{"formula": "Cs2RbHoF6", "sg": "#14", "xc": "HSE06 hybrid DFT", "remark": "4f levels left out", "computed E_gap [eV]": 8.5}
{"formula": "HfMoZn4", "sg": "F-43m", "xc": "r2SCAN meta-GGA", "average volume of hafnium atoms by Bader partitioning [Å^3]": 14.4, "average volume of molybdenum atoms by Bader partitioning [Å^3]": 19.2, "average volume of zinc atoms by Bader partitioning [Å^3]": 13.7}
{"formula": "TlCu2Se2", "sg": "I4/mmm", "xc": "r2SCAN meta-GGA", "ħω_p (intraband, unscreened) [eV]": 3.04, "unscreened plasma energy (minimum over polarisation directions) [eV]": 1.90, "energy of the lowest-lying plasmon [eV]": 1.39, "energy width of the transparent range above the plasmon [eV]": 0.39, "percentage of solar radiation absorbed by an opaque slab [%]": 62, "T_lum (film thickness 10 nm) [%]": 50}
{"formula": "EuCrGeO5", "sg": "Pbam", "xc": "r2SCAN+U", "occupation n_4s per Ge atom": 0.6, "mean energy of the filled germanium 4s states measured from the valence band edge [eV]": -8.39, "occupation n_4p per Ge atom": 1.0, "mean energy of the filled germanium 4p states measured from the valence band edge [eV]": -5.40, "occupation n_2p per O atom": 4.9, "mean energy of the filled oxygen 2p states measured from the valence band edge [eV]": -3.49}
{"formula": "Ag3(NO3)2(SCN)", "sg": "P-1", "xc": "r2SCAN meta-GGA", "electron effective mass in a direction tilted 8 degrees from the perpendicular to the ab plane [mₑ]": 0.89, "conduction-band effective mass at 10° to the b direction [mₑ]": 1.1, "electron effective mass at 9° from the normal to the bc plane [mₑ]": 3.9}
{"formula": "C6H7O3F", "sg": "#1", "xc": "r2SCAN+rVV10", "electron m* at 13° relative to [1−1−1] [mₑ]": 1.2, "electron m* at 8° relative to [1−11] [mₑ]": 1.8, "electron m* at 22° relative to [11−1] [mₑ]": 6.6}
{"formula": "TiNiPd6", "sg": "#123", "xc": "r2SCAN meta-GGA", "principal EFG component Vzz at the Ti site [×10²¹ V/m²]": -1.38, "asymmetry parameter η of the Ti EFG tensor": 0.00, "Ti quadrupolar coupling constant CQ (absolute value) [MHz]": 8.22, "highest NQR transition frequency for Ti [MHz]": 1.76, "principal EFG component Vzz at the Ni site [×10²¹ V/m²]": 2.01, "asymmetry parameter η of the Ni EFG tensor": 0.00}
{"formula": "Ti2Ir3In", "sg": "#123", "xc": "r2SCAN meta-GGA", "N(EF) [per eV per atom]": 0.51}
{"formula": "K2AgAs", "sg": "#63", "xc": "r2SCAN+rVV10", "conduction-band density-of-states effective mass [mₑ]": 0.58, "electron effective density of states (Nc) at room temperature [per cm³]": 1.1e+19, "E_CB2 − E_CB1 [eV]": 0.15, "mh* [mₑ]": 2.8, "m*_DOS,h [mₑ]": 2.9, "effective DOS Nv (T = 300 K) [per cm³]": 1.2e+20}
{"formula": "Ni9PdSb2", "sg": "#123", "xc": "r2SCAN meta-GGA", "Pd spin moment magnitude (with SOC) [Bohr magnetons]": 0.19, "net μ_spin (SOC) [μB per formula unit]": 2.29}
{"formula": "HfIr2Au", "sg": "P4/mmm", "xc": "r2SCAN meta-GGA", "formation enthalpy [eV atom⁻¹]": -0.6}
{"formula": "Gd3YAu4", "sg": "Pmm2", "case": "155Gd Mössbauer spectrum", "xc": "r2SCAN meta-GGA", "mean isomer shift δ with respect to a source in SmPd3 [mm/s]": 0.23}